First-principles data

A nickel atom occupying a germanium lattice site in K2GeAs2 (space group Ibam) (defect formation energy minimized over growth conditions) was studied in r²SCAN+rVV10 with HSE06 band edges, where its midgap formation energy equals 1.21 eV. A nitrogen interstitial in Al2(CN2)3 (space group R-3c) was studied in r²SCAN with HSE06 band edges, where its spectral width of the emission at T = 300 K (h⁺ capture, initial q = -1) equals 0.78 eV. Within r²SCAN+rVV10 with HSE06 band edges, interstitial H in stibnite Sb2S3 (space group Pnma) (in the growth that favours it most) is found to have a midgap formation energy of 0.84 eV. Within DFT (r2SCAN), the (001) PdAg2S surface (space group Cmcm) (top layer half a plane of Pd, then Ag2S) is found to have a surface energy of 0.84 J/m^2. Within DFT (r2SCAN), the (110) spinel Cu2GeO4 surface (top layer half a plane of Cu2O4, then Ge, Cu2O4, Ge, Cu2O4, Ge and Cu2O4, from the bulk band edges) is found to have an E_vac − E_CBM of 5.78 eV. A defect pair of a sulfur atom occupying an oxygen lattice site and an yttrium atom occupying a hafnium lattice site in m-hafnium oxide was studied in hybrid DFT (HSE06) (remark: the host may rearrange around S_O–Y_Hf(+5); S_O–Y_Hf(+5) may not be converged; a level of S_O–Y_Hf may be missing), where its μ_spin(q = +5) equals 0 μB. Within hybrid DFT (HSE06), a lead atom occupying a thallium lattice site in Tl3Cu3Ta2S8 (space group C2) (multiplicity 4, Wyckoff letter c, fractional position 0.18, 0.51, 0.21) is found to have an ε(0/+) − E_v of 2.17 eV, a donor ionization energy (0/+) of 0.45 eV, an acceptor ionization energy (−/0) of 2.24 eV and an E_c − ε(−/0) of 0.37 eV. The (110) surface of Cu4CdZnSn2S8 (space group P-42m) (ending in half a plane of Cu4S4 over CdZnSn2S4, from the bulk band edges) was studied in hybrid DFT (HSE06), where its ionization energy equals 5.76 eV. Within r²SCAN with HSE06 band edges, a germanium atom occupying a phosphorus lattice site in Cu2P7 (space group C2/m) (8j site at (0.12, 0.34, 0.17)) is found to have an acceptor ionization energy (−/0) of 0.05 eV and an E_c − ε(−/0) of 1.24 eV. A chlorine atom occupying a sulfur lattice site in LaPS4 (space group I41/acd) (Wyckoff position 32g (0.1, 0.11, 0.0)) was studied in r²SCAN+rVV10 with HSE06 band edges, where its number of unpaired electrons (q = +1) equals 0.00, its number of unpaired electrons (q = 0) equals 1 and its number of unpaired electrons (q = -1) equals 0.00. An arsenic interstitial in chalcopyrite BeSiAs2 was studied in r²SCAN with HSE06 band edges (remark: further charges may be stable), where its spectral width of the emission at T = 300 K (h⁺ capture, initial q = -1) equals 0.24 eV. Within DFT (r2SCAN), the (01-15) Zr2Ru3Sb2 surface (space group R3m) (top layer Sb, then Ru) is found to have an electron work function of 4.15 eV. the (110) C9H7BrCuN3O2 surface (space group P-1) (top layer CuH, then H, from the bulk band edges) was studied in hybrid DFT (HSE06), where its E_vac − E_CBM equals 3.17 eV. Within DFT (r2SCAN), the (101) CaPdPtGe2 surface (space group P4/nmm) (top layer half a plane of Ca, then PdGe) is found to have a tensile surface stress τ averaged over in-plane directions of 0.9 N/m. Within hybrid DFT (HSE06), a defect pair of an aluminum atom occupying a zirconium lattice site and a calcium atom occupying a zirconium lattice site in monoclinic zirconia (space group P21/c) (remark: the host may rearrange around Al_Zr–Ca_Zr(0); the host may rearrange around Ca_Zr(0)) is found to have an association energy (isolated defects minus complex) for neutral defects of 1.26 eV. Within hybrid DFT (HSE06), a defect pair of a vacancy on the gallium sublattice and a vacancy on the nitrogen sublattice in wurtzite gallium nitride (space group P63mc) is found to have an association energy (isolated defects minus complex) for (V_{Ga}–V_{N}) (q = +3) formed from V_{Ga} (q = +1) + V_{N} (q = +2) of 1.91 eV, an association energy (isolated defects minus complex) for (V_{Ga}–V_{N}) (q = +1) formed from V_{Ga} (q = 0) + V_{N} (q = +1) of 2.13 eV, an association energy (isolated defects minus complex) for (V_{Ga}–V_{N}) (q = 0) formed from V_{Ga} (q = -1) + V_{N} (q = +1) of 2.32 eV, an association energy (isolated defects minus complex) for (V_{Ga}–V_{N}) (q = -1) formed from V_{Ga} (q = -2) + V_{N} (q = +1) of 2.62 eV and an association energy (isolated defects minus complex) for (V_{Ga}–V_{N}) (q = -2) formed from V_{Ga} (q = -3) + V_{N} (q = +1) of 3.01 eV. Within r²SCAN with HSE06 band edges, a nitrogen atom occupying an oxygen lattice site in Sn3GeO8 (space group Immm) (4h position, fractional coordinates 0, 0.2, 0.5) is found to have a number of unpaired electrons (q = +3) of 0.00, a number of unpaired electrons (q = +2) of 1, a number of unpaired electrons (q = +1) of 0.00, a number of unpaired electrons (q = 0) of 1 and a number of unpaired electrons (q = -1) of 0.00. Within r²SCAN with HSE06 band edges, a nickel atom occupying a gallium lattice site in Ga5As3S3 (space group Pmm2) (lattice site 1a (0 0 0), growth environment most favourable for its incorporation) is found to have an E_f(q = +1, E_F = E_VBM) of 1.34 eV, an E_f(q = 0, E_F = E_VBM) of 1.31 eV, an E_f(q = -1, E_F = E_VBM) of 1.79 eV, an E_f(q = -2, E_F = E_VBM) of 3.12 eV and an E_f(q = -3, E_F = E_VBM) of 5.16 eV. Within hybrid DFT (HSE06), a lutetium interstitial in BaLu2O4 (space group Pnma) is found to have a zero-phonon line for hole capture in charge state +2 of 4.37 eV, a Franck-Condon shift d_FC for capture of a hole by a center of charge +2 of 0.46 eV, an average phonon energy ⟨ħω⟩ for hole trapping at a defect of charge +2 of 53 meV, a lower-bound Huang-Rhys factor for capture of a hole by the defect with charge +2 of 8.7, a classical barrier height E_b for nonradiative h⁺ capture at q = +2 of 8.24 eV and a luminescence peak if a centre of charge +2 captures a hole radiatively of 3.91 eV. A dilute Ru solute in Ni3PdSi4 (space group P21/m) was studied in DFT (r2SCAN) (remark: it replaces Pd), where its enthalpy of dissolution per solute atom at saturation equals 0.07 eV and its solute relaxation volume equals -1.8 Å³ per solute atom. A defect pair of a tin atom occupying a gallium lattice site and a vacancy on the zinc sublattice in IGZO (InGaZnO4) (space group P2/m) (chemically ordered alloy) was studied in hybrid DFT (HSE06) (remark: the host may rearrange around Sn_Ga–v_Zn(+2); a lower state of Sn_Ga–v_Zn(+2) may be missing; shallow levels aren't counted), where its maximum stable charge equals 2 e. O vacancy in BaZn2O3 (space group Immm) (site 4j at 0.5 0 0.21) was studied in r²SCAN with HSE06 band edges (remark: further charges may be stable), where its zero-phonon line for hole capture in charge state 0 equals 2.27 eV, its Franck-Condon shift d_FC for capture of a hole by a center of charge 0 equals 1.12 eV, its average phonon energy ⟨ħω⟩ for hole trapping at a defect of charge 0 equals 35 meV, its lower-bound Huang-Rhys factor for capture of a hole by the defect with charge 0 equals 31.9, its classical barrier height E_b for nonradiative h⁺ capture at q = 0 equals 0.29 eV and its luminescence peak if a centre of charge 0 captures a hole radiatively equals 1.15 eV. Within hybrid DFT (HSE06), a defect pair of a vacancy on the boron sublattice and a vacancy on the nitrogen sublattice in zinc-blende boron nitride (remark: v_N can rearrange into a lower defect) is found to have an association energy (isolated defects minus complex) for (V_{B}–V_{N}) (q = +2) formed from V_{B} (q = 0) + V_{N} (q = +2) of 3.13 eV, an association energy (isolated defects minus complex) for (V_{B}–V_{N}) (q = +1) formed from V_{B} (q = 0) + V_{N} (q = +1) of 2.61 eV, an association energy (isolated defects minus complex) for (V_{B}–V_{N}) (q = 0) formed from V_{B} (q = -1) + V_{N} (q = +1) of 3.03 eV and an association energy (isolated defects minus complex) for (V_{B}–V_{N}) (q = -1) formed from V_{B} (q = -2) + V_{N} (q = +1) of 3.47 eV. Within DFT (r2SCAN), the (101) surface of Ba2Mn2OSe2F2 (space group I4/mmm) (ending in half a plane of Se over Mn, from the bulk band edges) is found to have an E_vac − E_CBM of 3.26 eV.